SrHgCd (P-6m2)
functional: r2SCAN meta-GGA
C_abs/V of a small sphere in water (400–700 nm): 36 μm²/μm³
C_abs/V of a small sphere in water (700–1350 nm): 6.7 μm²/μm³

Mg8InSn4 (Pm-3m)
functional: r2SCAN meta-GGA
C_abs/V of a small sphere in water (400–700 nm): 7.9 μm²/μm³
C_abs/V of a small sphere in water (700–1350 nm): 5.3 μm²/μm³

La2NiSn3 (Pmm2)
functional: r2SCAN meta-GGA
C_abs/V of a small sphere in water (400–700 nm): 16 μm²/μm³
C_abs/V of a small sphere in water (700–1350 nm): 5.3 μm²/μm³

SrGaSn (P3m1)
functional: r2SCAN meta-GGA
C_abs/V of a small sphere in water (400–700 nm): 13 μm²/μm³
C_abs/V of a small sphere in water (700–1350 nm): 5.7 μm²/μm³

α-V3S
functional: r2SCAN meta-GGA
C_abs/V of a small sphere in water (400–700 nm): 10 μm²/μm³
C_abs/V of a small sphere in water (700–1350 nm): 3.1 μm²/μm³

Co2RhPd (P4/mmm)
functional: r2SCAN meta-GGA
C_abs/V of a small sphere in water (400–700 nm): 12 μm²/μm³
C_abs/V of a small sphere in water (700–1350 nm): 3.2 μm²/μm³

MoPd2Si3 (Pmc21)
functional: r2SCAN meta-GGA
C_abs/V of a small sphere in water (400–700 nm): 9.9 μm²/μm³
C_abs/V of a small sphere in water (700–1350 nm): 5.0 μm²/μm³

Ca2Zn4InGe3 (P-4m2)
functional: r2SCAN meta-GGA
C_abs/V of a small sphere in water (400–700 nm): 10 μm²/μm³
C_abs/V of a small sphere in water (700–1350 nm): 6.4 μm²/μm³

MgCuAgZn (F-43m)
functional: r2SCAN meta-GGA
C_abs/V of a small sphere in water (400–700 nm): 21 μm²/μm³
C_abs/V of a small sphere in water (700–1350 nm): 0.71 μm²/μm³

HfZr2AgN (P4/mmm)
functional: r2SCAN meta-GGA
C_abs/V of a small sphere in water (400–700 nm): 13 μm²/μm³
C_abs/V of a small sphere in water (700–1350 nm): 5.3 μm²/μm³

Ca2AgGaN (P21/m)
functional: r2SCAN meta-GGA
C_abs/V of a small sphere in water (400–700 nm): 32 μm²/μm³
C_abs/V of a small sphere in water (700–1350 nm): 6.9 μm²/μm³

EuAg2Al3 (P6/mmm)
functional: r2SCAN meta-GGA
C_abs/V of a small sphere in water (400–700 nm): 15 μm²/μm³
C_abs/V of a small sphere in water (700–1350 nm): 5.4 μm²/μm³

Sr3Pt4As4 (Immm)
functional: r2SCAN meta-GGA
C_abs/V of a small sphere in water (400–700 nm): 24 μm²/μm³
C_abs/V of a small sphere in water (700–1350 nm): 7.3 μm²/μm³

Y5GeP4 (I4/m)
functional: r2SCAN meta-GGA
C_abs/V of a small sphere in water (400–700 nm): 16 μm²/μm³
C_abs/V of a small sphere in water (700–1350 nm): 9.7 μm²/μm³

Hf5Si3 (I4/mcm)
functional: r2SCAN meta-GGA
C_abs/V of a small sphere in water (400–700 nm): 15 μm²/μm³
C_abs/V of a small sphere in water (700–1350 nm): 7.0 μm²/μm³

TiFe2Rh (F-43m)
functional: r2SCAN meta-GGA
C_abs/V of a small sphere in water (400–700 nm): 11 μm²/μm³
C_abs/V of a small sphere in water (700–1350 nm): 3.6 μm²/μm³